[r²SCAN] Ti2Os3Si (Immm, #71): heat of formation = -0.7 eV per atom
[r2SCAN+rVV10] W18TcS35 (P3m1, #156): heat of formation = -0.8 eV per atom
[r²SCAN] Ac2Si2S7 (P2_1/c, #14): heat of formation = -1.6 eV per atom
[r2SCAN+rVV10] LiCu4Mg9BeGa5Te20 (I-4, #82): heat of formation = -0.7 eV per atom
[r²SCAN] AgF3 (P6_122, #178): heat of formation = -1.2 eV per atom
[r²SCAN] CaCdTe2O8 (P2/c, #13): heat of formation = -1.6 eV per atom
[r²SCAN] W4As (P4/nmm, #129): heat of formation = 0.1 eV per atom
[r²SCAN] Ti5Ta3Al2B4C4 (P6_3/mmc, #194): heat of formation = -0.9 eV per atom
[r²SCAN] cuprostibite (Cu2Sb): heat of formation = 0.0 eV per atom; vs lab value: formation enthalpy -12.6 kJ/mol (298 K)
[r²SCAN] TaPd9In2 (P4/mmm, #123): heat of formation = -0.5 eV per atom
[r²SCAN] BaLaPd2 (P2_1/m, #11): heat of formation = -0.7 eV per atom
[HSE] Hg8Cd7PdO16 (P21/m), no spin: heat of formation = -0.6 eV per atom
[r²SCAN] KNi2Si2F (I4/mmm, #139): heat of formation = -0.8 eV per atom
[r²SCAN] Y4N3F3 (R32, #155), no spin: heat of formation = -2.7 eV per atom
[r²SCAN] Li2Ta3N4 (P6_3/mmc, #194): heat of formation = -1.1 eV per atom
[r²SCAN] PdGaGe (F-43m, #216): heat of formation = -0.3 eV per atom
[r2SCAN+U] Ba3Ni2Cr(P2O7)3 (P-1, #2): heat of formation = -2.7 eV per atom
[r²SCAN] Mn2Fe2BSbAs (P4/m): heat of formation = -0.2 eV per atom
[r2SCAN+rVV10] PbSn3O8 (C2/c): heat of formation = -1.7 eV per atom
[r²SCAN] W4ReSi10 (I4/mmm, #139): heat of formation = -0.3 eV per atom
[r2SCAN+rVV10] KAl2O2N (Amm2, #38): heat of formation = -2.3 eV per atom
[r2SCAN+rVV10] NaSnP (R-3m): heat of formation = -0.3 eV per atom
[r²SCAN] ScPS (Pnma): heat of formation = -1.6 eV per atom
[r2SCAN+U+rVV10] Cu3O2(O2) (P-1, #2): heat of formation = -0.6 eV per atom